## Na3Br2Cl in Cmcm
DFT-PBEsol results
frequency of the lowest Γ-point optical mode (negative values denote imaginary frequencies): 72.93 1/cm
average high-frequency dielectric constant: 2.817
mean long-wavelength refractive index: 1.679

## Sc2HfCu2 in P-3m1
DFT-PBEsol results
frequency of the lowest Γ-point optical mode (negative values denote imaginary frequencies): 109.3 1/cm

## HfAuAgLi2S4 in I222, #23
DFT-PBEsol results
frequency of the lowest Γ-point optical mode (negative values denote imaginary frequencies): 19.02 1/cm
average high-frequency dielectric constant: 5.829
mean long-wavelength refractive index: 2.414

## BiCdKCl6 in P312, #149
DFT-PBEsol results
frequency of the lowest Γ-point optical mode (negative values denote imaginary frequencies): 33.96 1/cm
average high-frequency dielectric constant: 3.196
mean long-wavelength refractive index: 1.788
birefringence Δn (ne − no): -0.171

## InZnTiZr in P4mm, #99
DFT-PBEsol results
frequency of the lowest Γ-point optical mode (negative values denote imaginary frequencies): 100.4 1/cm
phonon-limited basal-plane resistivity at 300 K: 25.15 μΩ-cm
c-axis resistivity due to electron-phonon scattering at 300 K: 99.00 μΩ-cm
EPC constant λ: 0.331
conduction-electron mean free path at 300 K: 4.641 nm

## Li3Au in Pm-3m, #221
DFT-r2SCAN results
frequency of the lowest Γ-point optical mode (negative values denote imaginary frequencies): 187.8 1/cm

## ordered In0.25Al0.75As in Pmm2, #25
DFT-r2SCAN results
frequency of the lowest Γ-point optical mode (negative values denote imaginary frequencies): 64.91 1/cm
Tr(κL)/3 at 300 K: 26.30 W m⁻¹ K⁻¹
average lattice thermal conductivity of the isotopically pure crystal at 300 K: 26.35 W m⁻¹ K⁻¹

## AgPdY2 in Amm2, #38
DFT-PBEsol results
frequency of the lowest Γ-point optical mode (negative values denote imaginary frequencies): 89.50 1/cm

## CuDyP2 in I-4m2, #119
PET-OMat-S (machine-learned potential) results
frequency of the lowest Γ-point optical mode (negative values denote imaginary frequencies): 65.86 1/cm

## In2Ga4P3Sb3 in P3m1
PET-OMAD-S (machine-learned potential) results
frequency of the lowest Γ-point optical mode (negative values denote imaginary frequencies): 27.49 1/cm

## β′-MoO3, [010]–[001] shear strain: +6.75%
DFT-r2SCAN results
frequency of the lowest Γ-point optical mode (negative values denote imaginary frequencies): 52.74 1/cm
average high-frequency dielectric constant: 5.381
mean long-wavelength refractive index: 2.320
observed: unstrained MoO3 (Pnma): electronic permittivity 5 (300 K, average over directions), refractive index 2.3

## AlBSb2 in P-4m2, #115
DFT-PBEsol results
frequency of the lowest Γ-point optical mode (negative values denote imaginary frequencies): 73.52 1/cm

## Al5P2As2N in R3m
DFT-r2SCAN results
frequency of the lowest Γ-point optical mode (negative values denote imaginary frequencies): 59.01 1/cm

## Ni2GeO4 in Fd-3m, at 4 GPa
HSE12s results
frequency of the lowest Γ-point optical mode (negative values denote imaginary frequencies): 174.9 1/cm

## CdCu2GeSSe3 in Cm, #8, 4 GPa
DFT-r2SCAN results
frequency of the lowest Γ-point optical mode (negative values denote imaginary frequencies): 41.51 1/cm

## CdPb6STe6 in R3m, #160, (0001)-plane biaxial strain: -0.75%
DFT-PBEsol results
frequency of the lowest Γ-point optical mode (negative values denote imaginary frequencies): 23.99 1/cm